First-principles data

Formula & Symmetry & Case & Method & Remark & Result \\
\hline
BeCu4S5 & R3m & +0.5% biaxial strain in the (11-20) plane & PBEsol & - & DOS near E$_{F}$ (about ±0.2 eV) 0.626 states/eV per atom; elastic strain energy 0.281 meV per atom; average in-plane stress (σ$_{xx}$ + σ$_{yy}$)/2 (tensile > 0) 0.661 GPa \\
Cu$_{4}$LiAl & C2/m, #12 & +2% uniaxial strain along [001], other dimensions held & LDA & - & DOS near E$_{F}$ (about ±0.2 eV) 0.290 states/eV per atom \\
RhRu6Pt & P-6m2 & - & TPSS & - & DOS near E$_{F}$ (about ±0.2 eV) 0.999 states/eV per atom \\
Fe2GaSi & P4/mmm & - & MS-B86bl & - & DOS near E$_{F}$ (about ±0.2 eV) 0.785 states/eV per atom; Fermi velocity averaged over the Fermi surface 2.769 10⁵ m/s; maximum site-projected spin moment 0.000 Bohr magnetons \\
TaPd7 & Fm-3m & - & MS2 & - & DOS near E$_{F}$ (about ±0.2 eV) 0.803 states/eV per atom \\
CdCoO$_{2}$ & P4/mmm, #123 & - & rSCAN & - & DOS near E$_{F}$ (about ±0.2 eV) 0.249 states/eV per atom; Fermi velocity averaged over the Fermi surface 1.900 10⁵ m/s; spin polarization P close to the Fermi level -92.12 %; maximum site-projected spin moment 2.680 Bohr magnetons \\
Ni7Sn & Fm-3m & at 3 GPa & SOGGA & - & DOS near E$_{F}$ (about ±0.2 eV) 1.395 states/eV per atom; spin polarization P close to the Fermi level -60.20 %; maximum site-projected spin moment 0.563 Bohr magnetons \\
AsTe & Fm-3m, #225 & +3.6% shear strain between [001] and [110] & v2-sregTM & - & DOS near E$_{F}$ (about ±0.2 eV) 0.513 states/eV per atom; Fermi velocity averaged over the Fermi surface 15.16 10⁵ m/s \\
RhAg$_{2}$Cu$_{3}$ & P3m1, #156 & - & TPSS & - & DOS near E$_{F}$ (about ±0.2 eV) 0.636 states/eV per atom \\
Ti5TaSb2 & P-4m2 & +2% uniaxial strain along [001], other dimensions held & v2-sregTM & doubtful: the average over energy may be far from the value at the Fermi level itself, and can even change the other way & DOS near E$_{F}$ (about ±0.2 eV) 1.572 states/eV per atom \\
CrFe2Ni5 & I4/mmm & -2% biaxial strain in the (001) plane & optB86b-vdW & doubtful & DOS near E$_{F}$ (about ±0.2 eV) 0.955 states/eV per atom; spin polarization P close to the Fermi level -61.81 %; maximum site-projected spin moment 2.403 Bohr magnetons \\
Mn$_{5}$Pd & P-62m, #189 & - & AM05+SOC & - & DOS near E$_{F}$ (about ±0.2 eV) 1.379 states/eV per atom \\
Sc2Pt6B & Fm-3m & - & WC & - & DOS near E$_{F}$ (about ±0.2 eV) 0.714 states/eV per atom \\
Hf$_{2}$Cu$_{2}$GeSiSb$_{2}$ & P-4m2, #115 & - & WC & - & DOS near E$_{F}$ (about ±0.2 eV) 0.207 states/eV per atom \\
ErMoN2 & R-3m & - & PBEsol+SOC & not the ground state & DOS near E$_{F}$ (about ±0.2 eV) 1.362 states/eV per atom; maximum site-projected spin moment 2.379 Bohr magnetons; largest orbital moment magnitude on any atom 2.928 Bohr magnetons \\
CrIrTe & Cmcm, #63 & at 4 GPa & rVV10 & - & DOS near E$_{F}$ (about ±0.2 eV) 0.448 states/eV per atom \\
Ga$_{4}$NPAs$_{2}$ & P3m1, #156 & - & r2SCAN & - & DOS near E$_{F}$ (about ±0.2 eV) 0.057 states/eV per atom \\
Co$_{3}$NiAl$_{2}$ & Cm, #8 & - & r2SCAN & - & DOS near E$_{F}$ (about ±0.2 eV) 0.627 states/eV per atom; spin polarization P close to the Fermi level -43.02 %; maximum site-projected spin moment 1.646 Bohr magnetons \\
Fe2InSi & P4/mmm & - & HSE06 & doubtful: the cell isn't fully relaxed & DOS near E$_{F}$ (about ±0.2 eV) 0.376 states/eV per atom; spin polarization P close to the Fermi level -25.12 %; maximum site-projected spin moment 2.693 Bohr magnetons \\
TiIn & P4/mmm, #123 & - & EV93 & - & DOS near E$_{F}$ (about ±0.2 eV) 1.275 states/eV per atom; Fermi velocity averaged over the Fermi surface 2.654 10⁵ m/s \\
MnPtP & P4/nmm, #129 & - & WC & - & DOS near E$_{F}$ (about ±0.2 eV) 0.602 states/eV per atom; spin polarization P close to the Fermi level -40.52 %; maximum site-projected spin moment 2.125 Bohr magnetons; magnetocrystalline anisotropy per atom (positive favours an easy axis over an easy plane) -0.355 meV per atom; MCA energy density (+ easy axis, − easy plane) -4.147 MJ/m³; orbital magnetic moment μ$_{L}$ of the most magnetic species 0.021 Bohr magnetons \\
SnSi$_{8}$C & R3m, #160 & - & r2SCAN & - & DOS near E$_{F}$ (about ±0.2 eV) 0.103 states/eV per atom \\
Ir2PtNiSi4 & Amm2 & - & r2SCAN+rVV10 & - & DOS near E$_{F}$ (about ±0.2 eV) 0.275 states/eV per atom \\
PdCu & R-3m, #166 & - & PBEsol & - & DOS near E$_{F}$ (about ±0.2 eV) 0.477 states/eV per atom; Fermi velocity averaged over the Fermi surface 6.303 10⁵ m/s; energy per atom referenced to the CsCl-type structure 25.18 meV per atom \\